DFT results

SnK2TeO6 (R3) / DFT (r2SCAN) (remark: without LO-TO splitting) / maximum zone-center phonon frequency (no LO-TO splitting) 673 cm-1
NbTiSb (I4mm) / DFT-PBEsol (remark: without LO-TO splitting) / maximum zone-center phonon frequency (no LO-TO splitting) 241 cm-1
GaTi2N (R-3m), [1-100]–[0001] shear strain: +2.25% / DFT (r2SCAN) (remark: without LO-TO splitting) / maximum zone-center phonon frequency (no LO-TO splitting) 601 cm-1
CdSbP (C2), +1% uniaxial strain along [100] / MACE-MPA-0 (machine-learned potential) (remark: without LO-TO splitting) / maximum zone-center phonon frequency (no LO-TO splitting) 351 cm-1
PdCaF6 (Fm-3m), biaxially strained by +3% in the (111) plane / r²SCAN+D3(BJ) (remark: without LO-TO splitting) / maximum zone-center phonon frequency (no LO-TO splitting) 629 cm-1
AlFeH6 (R-3) / hybrid DFT (HSE06) (remark: without LO-TO splitting) / maximum zone-center phonon frequency (no LO-TO splitting) 2078 cm-1
NaLiSn2F6 (R3) / hybrid DFT (HSE06) (remark: without LO-TO splitting) / maximum zone-center phonon frequency (no LO-TO splitting) 467 cm-1
ordered CdS0.25Se0.75 (R3m), biaxially strained by -2% in the (0001) plane / hybrid DFT (HSE06) (remark: without LO-TO splitting) / maximum zone-center phonon frequency (no LO-TO splitting) 281 cm-1
Al2Bi2BaO7 (R32) / MACE-MPA-0 (machine-learned potential) (remark: without LO-TO splitting) / maximum zone-center phonon frequency (no LO-TO splitting) 870 cm-1
LiTa2 (P2_1/m), in the unit cell of Ta2Cu / hybrid DFT (HSE06) (remark: without LO-TO splitting) / maximum zone-center phonon frequency (no LO-TO splitting) 496 cm-1
AuMo2C (P6_3/mmc) / PET-OMAD-S (machine-learned potential) (remark: without LO-TO splitting) / maximum zone-center phonon frequency (no LO-TO splitting) 665 cm-1
CuYNa2I5Br (P1) / DFT (r2SCAN) (remark: without LO-TO splitting) / maximum zone-center phonon frequency (no LO-TO splitting) 192 cm-1
WLuO4 (Cmmm) / hybrid DFT (HSE06) (remark: without LO-TO splitting) / maximum zone-center phonon frequency (no LO-TO splitting) 832 cm-1
Ga4PNSb2 (Amm2) / DFT (r2SCAN) (remark: without LO-TO splitting) / maximum zone-center phonon frequency (no LO-TO splitting) 470 cm-1
WCd2MgO6 (R3), [0001]–[11-20] shear strain: +3% / DFT-PBEsol (remark: without LO-TO splitting) / maximum zone-center phonon frequency (no LO-TO splitting) 799 cm-1
InRhNbLi (F-43m) / DFT-PBEsol (remark: without LO-TO splitting) / maximum zone-center phonon frequency (no LO-TO splitting) 415 cm-1
Al2B5N6P (R3m) / DFT-PBEsol (remark: without LO-TO splitting) / maximum zone-center phonon frequency (no LO-TO splitting) 1182 cm-1
ZrHf2SeTe5 (P3m1), 6 GPa / rVV10 (remark: without LO-TO splitting) / maximum zone-center phonon frequency (no LO-TO splitting) 237 cm-1
WGe2 (I4/mmm), -0.75% uniaxial strain along [100] / PET-OMAD-S (machine-learned potential) (remark: without LO-TO splitting) / maximum zone-center phonon frequency (no LO-TO splitting) 259 cm-1
In3Al2As3P2 (R3m) / PET-OMat-S+D3(BJ) (machine-learned potential) (remark: without LO-TO splitting) / maximum zone-center phonon frequency (no LO-TO splitting) 424 cm-1
Pd3Ni3Ge2Si (P-62m) / MACE-MPA-0 (machine-learned potential) (remark: without LO-TO splitting) / maximum zone-center phonon frequency (no LO-TO splitting) 361 cm-1
Ga3CuIn2O6 (C2/m), biaxially strained by -3% in the (001) plane / DFT-PBEsol (remark: without LO-TO splitting) / maximum zone-center phonon frequency (no LO-TO splitting) 647 cm-1
L12 Rh3Ta, -3.6% strain applied along the [110] axis / PET-OMAD-S (machine-learned potential) (remark: without LO-TO splitting) / maximum zone-center phonon frequency (no LO-TO splitting) 271 cm-1
silver(II) fluoride (P2_1/c), biaxially strained by +0.5% in the (001) plane / hybrid DFT (HSE06) (remark: without LO-TO splitting) / maximum zone-center phonon frequency (no LO-TO splitting) 475 cm-1